{"compound": "RuWO5", "space_group": "P4/nmm", "method": "r2SCAN", "remark": "doubtful: it includes the strain energy of another functional's geometry", "energy relative to the ordered I4mm structure [meV/atom]": -44.30}
{"compound": "orthorhombic SrYCoO4", "space_group": "Cmmm, #65", "system": "Amm2 ordering, 67% unlike pairs", "method": "LDA", "remark": "doubtful: it includes the strain energy of another functional's geometry", "energy relative to the ordered I4mm structure [meV/atom]": 16.74}
{"compound": "orthorhombic YSc3InN5", "space_group": "Cmmm, #65", "method": "r2SCAN+rVV10", "remark": "doubtful: it includes the strain energy of another functional's geometry", "energy relative to the ordered I4mm structure [meV/atom]": 6.094}
{"compound": "tetragonal SrPbTi2O6", "space_group": "P4mm, #99", "system": "P4mm ordering, 67% unlike pairs", "method": "PBE", "remark": "doubtful: it includes the strain energy of another functional's geometry", "energy relative to the ordered I4mm structure [meV/atom]": 0.737}